Within r²SCAN+rVV10, trigonal Ga3O4F (space group P-3) is found to have a volumetric mass density of 6.06 g/cc and an E_coh per atom of 4.93 eV atom⁻¹.

Within r²SCAN+U, MnBO3 (space group C2/c) is found to have a volumetric mass density of 4.14 g/cc.

monoclinic Rb2Cr3S4 (space group Cm) was studied in r²SCAN, where its volumetric mass density equals 3.32 g/cc and its E_coh per atom equals 3.73 eV atom⁻¹.

When FeCl3 (R-3) is measured, the density is 2.898 g/cm³ (298 K). orthorhombic FeCl3 (space group Imm2) was studied in r²SCAN+U, where its volumetric mass density equals 2.35 g/cc.

Within r²SCAN, hexagonal CuReN2 (space group P63/mmc) is found to have a volumetric mass density of 10.79 g/cc and an E_coh per atom of 5.38 eV atom⁻¹.

trigonal PbSb2O6 (space group P-31m) was studied in r²SCAN, where its volumetric mass density equals 6.85 g/cc, its decomposition energy ΔE_d (compound minus competing phases) equals -82 meV atom⁻¹ and its E_coh per atom equals 4.32 eV atom⁻¹.

Within r²SCAN, rhombohedral Ca16Pd3SnO24 (space group R-3) is found to have a volumetric mass density of 4.30 g/cc, a decomposition energy ΔE_d (compound minus competing phases) of 26 meV atom⁻¹ and an E_coh per atom of 5.27 eV atom⁻¹.

Within PBE, TiOSe (space group Pmmn) is found to have a volumetric mass density of 4.15 g/cc, a decomposition energy ΔE_d (compound minus competing phases) of 90 meV atom⁻¹ and an E_coh per atom of 5.67 eV atom⁻¹.

triclinic Mg3(BO3)I3 (space group P-1) was studied in PBE, where its volumetric mass density equals 2.82 g/cc, its decomposition energy ΔE_d (compound minus competing phases) equals 42 meV atom⁻¹ and its E_coh per atom equals 4.30 eV atom⁻¹.

tetragonal BaThV2O8 (space group I-4m2) was studied in r²SCAN, where its volumetric mass density equals 5.28 g/cc, its decomposition energy ΔE_d (compound minus competing phases) equals 38 meV atom⁻¹ and its E_coh per atom equals 6.51 eV atom⁻¹.

Within PBE, orthorhombic La3Zn11 (space group Immm) is found to have a volumetric mass density of 6.81 g/cc, a decomposition energy ΔE_d (compound minus competing phases) of 8 meV atom⁻¹, an E_coh per atom of 2.11 eV atom⁻¹ and a D(E_F) of 0.57 per eV per atom.

In the lab, GaSe (hexagonal, P63/mmc) shows a density of 5.03 g/cm³. Within r²SCAN+rVV10, GaSe (space group P-6m2) is found to have a volumetric mass density of 5.03 g/cc, a decomposition energy ΔE_d (compound minus competing phases) of -90 meV atom⁻¹ and an E_coh per atom of 3.54 eV atom⁻¹.

In experiments on RbReO4 (I41/a), the density is 4.99 g/cm³ (H0_4). Within r²SCAN, scheelite-type RbReO4 is found to have a volumetric mass density of 4.95 g/cc and an E_coh per atom of 5.33 eV atom⁻¹.

Within rev-vdW-DF2, monoclinic CuTa2S6 (space group C2/m) is found to have a volumetric mass density of 5.91 g/cc, a decomposition energy ΔE_d (compound minus competing phases) of 61 meV atom⁻¹ and a D(E_F) of 0.48 per eV per atom.

MnCu (space group P63/mmc) was studied in PBE, where its volumetric mass density equals 7.92 g/cc, its E_coh per atom equals 3.55 eV atom⁻¹ and its D(E_F) equals 0.69 per eV per atom.

tetragonal Sr2NiTaO6 (space group I4/m) was studied in r²SCAN+U, where its volumetric mass density equals 7.01 g/cc, its decomposition energy ΔE_d (compound minus competing phases) equals 31 meV atom⁻¹ and its D(E_F) equals 0.13 per eV per atom.